{"compound": "shorted Hf₀.₅Zr₀.₅O₂-based FeCAP (Pca21 phase, (111) orientation) with Ir(111) electrodes", "system": "6 cation planes thick, ordered alloy, fcc Ir strained to fit the film, abrupt single-domain model, polarization counted from cubic fluorite, with 1 O removed for each outermost cation at its top interface, polarized away from the top interface, at the interface that the polarization points away from", "method": "r2SCAN+rVV10", "remark": "not checked against measurements", "number of contacts per unit area between film Zr and electrode Ir atoms [per nm²]": 17.7, "shortest Zr(film)–Ir(electrode) distance [Å]": 2.62, "mean interfacial bond length between film Zr and electrode Ir [Å]": 3.05}
{"compound": "orthorhombic (Pca2_1) Hf₀.₅Zr₀.₅O₂(001) ferroelectric capacitor with O-terminated IrO₂(100) electrodes at zero bias", "system": "8 cation planes thick, ordered alloy, rutile IrO2 strained to fit the film, abrupt single-domain model, polarization counted from cubic fluorite, with 1/2 O added and 1/2 H added for each outermost cation at its top interface, polarized away from the top interface, at the interface that the polarization points toward", "method": "r2SCAN+rVV10", "remark": "not checked against measurements; the film reconstructed here", "number of contacts per unit area between film Zr and electrode Ir atoms [per nm²]": 7.6, "shortest Zr(film)–Ir(electrode) distance [Å]": 2.96, "mean interfacial bond length between film Zr and electrode Ir [Å]": 3.26}